DFT results

r²SCAN gives La4Co2Cu [Cmcm] an unscreened Drude plasma energy of 2.56 eV, a lowest principal unscreened plasma frequency of 2.27 eV, a lowest bulk plasmon energy of 10.03 eV, a localized surface plasmon resonance quality factor −ε_1/ε_2 at 633 nm of 0.30, a solar absorptance of an opaque sample of 37 % and a visible light transmittance of a 10 nm film of 21 %.
r²SCAN gives TiFeRhSn [F-43m] an unscreened Drude plasma energy of 2.77 eV, a lowest bulk plasmon energy of 15.89 eV, a solar absorptance of an opaque sample of 48 %, a visible light transmittance of a 10 nm film of 21 % and a mean imaginary dielectric constant ε₂ due to interband transitions at wavelengths of 800 to 2500 nm of 30.
r²SCAN predicts that LuCdSn [I4/mmm] has an unscreened Drude plasma energy of 4.05 eV, a lowest principal unscreened plasma frequency of 2.85 eV, a lowest bulk plasmon energy of 12.96 eV, a solar absorptance of an opaque sample of 45 %, a visible light transmittance of a 10 nm film of 20 % and a width of the photon-energy range with hyperbolic dispersion of 0.00 eV.
r²SCAN gives Y3Pd4Ge4 [Immm] an unscreened Drude plasma energy of 3.03 eV, a lowest principal unscreened plasma frequency of 2.69 eV, a lowest bulk plasmon energy of 15.16 eV, a solar absorptance of an opaque sample of 52 %, a visible light transmittance of a 10 nm film of 28 % and a width of the photon-energy range with hyperbolic dispersion of 0.00 eV.
r²SCAN gives CaY2Ni4In2 [C2/m] an unscreened Drude plasma energy of 3.45 eV, a lowest principal unscreened plasma frequency of 2.67 eV, a lowest bulk plasmon energy of 12.51 eV, a localized surface plasmon resonance quality factor −ε_1/ε_2 at 633 nm of 0.22, a solar absorptance of an opaque sample of 40 % and a visible light transmittance of a 10 nm film of 30 %.
r²SCAN predicts that Cr [Im-3m] has an unscreened Drude plasma energy of 1.98 eV, a lowest bulk plasmon energy of 11.59 eV, a solar absorptance of an opaque sample of 47 %, a visible light transmittance of a 10 nm film of 19 % and a mean imaginary dielectric constant ε₂ due to interband transitions at wavelengths of 800 to 2500 nm of 21.
r²SCAN gives ThAu2Al2 [P4/nmm] an unscreened Drude plasma energy of 4.58 eV, a lowest principal unscreened plasma frequency of 3.42 eV, a lowest bulk plasmon energy of 13.41 eV, a solar absorptance of an opaque sample of 43 %, a visible light transmittance of a 10 nm film of 22 % and a width of the photon-energy range with hyperbolic dispersion of 0.00 eV.
r²SCAN gives LaPt2GeSi [P4/nmm] an unscreened Drude plasma energy of 4.58 eV, a lowest principal unscreened plasma frequency of 1.82 eV, a lowest bulk plasmon energy of 15.72 eV, a localized surface plasmon resonance quality factor −ε_1/ε_2 at 633 nm of 0.30, a solar absorptance of an opaque sample of 42 % and a visible light transmittance of a 10 nm film of 37 %.
r²SCAN predicts that ZrNb4Mn5 [P4/mmm] has an unscreened Drude plasma energy of 3.98 eV, a lowest principal unscreened plasma frequency of 1.95 eV, a lowest bulk plasmon energy of 19.77 eV, a solar absorptance of an opaque sample of 40 %, a visible light transmittance of a 10 nm film of 15 % and a width of the photon-energy range with hyperbolic dispersion of 0.00 eV.
r²SCAN predicts that Hf2CuGe4 [Cmcm] has an unscreened Drude plasma energy of 3.71 eV, a lowest principal unscreened plasma frequency of 2.34 eV, a lowest bulk plasmon energy of 18.52 eV, a solar absorptance of an opaque sample of 41 %, a visible light transmittance of a 10 nm film of 19 % and a width of the photon-energy range with hyperbolic dispersion of 0.00 eV.
r²SCAN predicts that antiperovskite Ho3InN has an unscreened Drude plasma energy of 3.31 eV, a lowest bulk plasmon energy of 0.75 eV, an onset of interband transitions of 1.14 eV, a width of the transparent region above the plasmon frequency of 0.38 eV, a solar absorptance of an opaque sample of 52 % and a visible light transmittance of a 10 nm film of 19 %.
r²SCAN gives Zr5SbAs2 [I4/mcm] an unscreened Drude plasma energy of 2.14 eV, a lowest principal unscreened plasma frequency of 1.96 eV, a lowest bulk plasmon energy of 17.99 eV, a localized surface plasmon resonance quality factor −ε_1/ε_2 at 633 nm of 0.07, a solar absorptance of an opaque sample of 46 % and a visible light transmittance of a 10 nm film of 30 %.
r²SCAN gives Mg3RhGa4 [C2/m] an unscreened Drude plasma energy of 4.92 eV, a lowest principal unscreened plasma frequency of 4.07 eV, a lowest bulk plasmon energy of 13.99 eV, a localized surface plasmon resonance quality factor −ε_1/ε_2 at 633 nm of 0.28, a solar absorptance of an opaque sample of 33 % and a visible light transmittance of a 10 nm film of 20 %.
r²SCAN gives MgCu2Ga [P63/mmc] an unscreened Drude plasma energy of 7.22 eV, a lowest principal unscreened plasma frequency of 5.59 eV, a lowest bulk plasmon energy of 13.94 eV, a localized surface plasmon resonance quality factor −ε_1/ε_2 at 633 nm of 0.13, a solar absorptance of an opaque sample of 30 % and a visible light transmittance of a 10 nm film of 19 %.
r²SCAN predicts that La2Ir4PdGe3 [P-4m2] has an unscreened Drude plasma energy of 2.81 eV, a lowest principal unscreened plasma frequency of 1.59 eV, a lowest bulk plasmon energy of 14.74 eV, a solar absorptance of an opaque sample of 45 %, a visible light transmittance of a 10 nm film of 25 % and a width of the photon-energy range with hyperbolic dispersion of 0.00 eV.
r²SCAN gives Zr2Ag3Au2 [Cmmm] an unscreened Drude plasma energy of 4.26 eV, a lowest principal unscreened plasma frequency of 2.93 eV, a lowest bulk plasmon energy of 11.20 eV, a localized surface plasmon resonance quality factor −ε_1/ε_2 at 633 nm of 0.53, a solar absorptance of an opaque sample of 37 % and a visible light transmittance of a 10 nm film of 26 %.